First-principles data

Q: What does r²SCAN give for orthorhombic Ti-Ag-Ga compound Ti2AgGa3 (space group Imm2, No. 44)?
A: The average interband contribution to Im(ε) in the 800–2500 nm range is 36.

Q: What does r2SCAN+rVV10 give for tetragonal calcium indium antimonide CaIn2Sb (space group I-4m2, No. 119)?
A: The real part of the dielectric function at 633 nm is -13 and the optical dielectric constant (imaginary part, 633 nm) is 36.

Q: What does r2SCAN+rVV10 give for K2U2TiS6 (space group C2/m)?
A: The V/N is 26 Å^3/atom.

Q: What does r²SCAN give for monoclinic cesium barium neptunium oxide Cs2Ba2NpO6 (space group C2/m, No. 12)?
A: The energy above hull (E_hull) is 28 meV/atom, the E_coh per atom is 5.17 eV per atom, the crystal density is 5.63 g cm⁻³ and the ΔHf (incl. SOC) is -2.759 eV per atom.